First-principles data

Formula  Symmetry  Method  Result
tetragonal NbCu2Al  P4mm  DFT (PBEsol)  elastic constant C13 139.3 GPa; elastic constant C33 186.8 GPa; elastic constant C44 118.7 GPa; Drude plasma energy (mean over directions) 5.119 eV; Drude plasma energy (in the basal plane) 5.346 eV; Drude plasma energy (along c) 4.630 eV
tetragonal Ga5AsSb4  I-4m2  r2SCAN meta-GGA  elastic constant C13 40.01 GPa; elastic constant C33 90.79 GPa; elastic constant C44 43.91 GPa; Poisson's ratio (Hill average) 0.241; Vickers hardness (empirical estimate) 5.417 GPa; longitudinal speed of sound in a polycrystal 4.379 km/s
tetragonal Ba2SrIn  P4mm  DFT (PBEsol)  elastic constant C13 10.75 GPa; elastic constant C33 17.63 GPa; elastic constant C44 11.14 GPa; Drude plasma energy (mean over directions) 2.658 eV; Drude plasma energy (in the basal plane) 3.017 eV; Drude plasma energy (along c) 1.730 eV
tetragonal MgHg3S4  I-42m  DFT (PBEsol)  elastic constant C13 53.38 GPa; elastic constant C33 70.82 GPa; elastic constant C44 24.26 GPa; Poisson's ratio (Hill average) 0.376; longitudinal speed of sound in a polycrystal 3.560 km/s; transverse speed of sound in a polycrystal 1.590 km/s
rhombohedral ZnHfO3  R3c  DFT (PBEsol)  elastic constant C13 121.5 GPa; elastic constant C33 247.9 GPa; elastic constant C44 76.48 GPa; Poisson's ratio (Hill average) 0.314; longitudinal speed of sound in a polycrystal 5.780 km/s; transverse speed of sound in a polycrystal 3.013 km/s
rhombohedral Pb3CdS2Se2  R3m  DFT (PBEsol)  elastic constant C13 48.36 GPa; elastic constant C33 85.97 GPa; elastic constant C44 33.10 GPa; Poisson's ratio (Hill average) 0.323; longitudinal speed of sound in a polycrystal 3.474 km/s; transverse speed of sound in a polycrystal 1.778 km/s
rhombohedral LuZnPO  R-3m  DFT (PBEsol)  elastic constant C13 61.20 GPa; elastic constant C33 203.7 GPa; elastic constant C44 58.35 GPa; Poisson's ratio (Hill average) 0.268; longitudinal speed of sound in a polycrystal 5.041 km/s; transverse speed of sound in a polycrystal 2.837 km/s
RbBaP  P63/mmc  GAM  elastic constant C13 15.58 GPa; elastic constant C33 26.66 GPa; elastic constant C44 23.14 GPa; Poisson's ratio (Hill average) 0.255; longitudinal speed of sound in a polycrystal 3.226 km/s; transverse speed of sound in a polycrystal 1.850 km/s